First-principles data

Q: What does PBEsol give for Ti5Co4Ag in P4/mmm (+1.5% uniaxial strain along [110], other dimensions held)?
A: The calculated VBM–CBM gap is 0.0 eV.

Q: What does vdW-DF2 give for rhombohedral HfSeHBr in R3m?
A: The calculated VBM–CBM gap is 2.0 eV.

Task: estimate the HSE06+D3(BJ) result for triclinic C₆H₁₈N₈O₆Te₂ in P1̄.
Answer: calculated VBM–CBM gap 3.1 eV

Q: What does LAK give for monoclinic magnesium mercury sulfide MgHg₂S₃ in Cc?
A: The calculated VBM–CBM gap is 1.3 eV.

Q: What does evGW0@PBEsol give for trigonal potassium ruthenium aluminum hydride KRuAlH₆ in P312?
A: The calculated VBM–CBM gap is 3.6 eV.

Task: estimate the HSE06 result for tetragonal intermetallic InGa₂ in I4/mmm (uniaxially strained by +3% along [100]).
Answer: calculated VBM–CBM gap 0.0 eV

Q: What does HSE06 give for trigonal hafnium tin platinum sulfide HfSn₂PtS₈ in P3m1 (+3.6% equibiaxial strain in (0001), other strain components zero)?
A: The calculated VBM–CBM gap is 1.4 eV.

Q: What does HISS give for WReS2Te2 in Cm (at 2 GPa)?
A: The calculated VBM–CBM gap is 0.0 eV.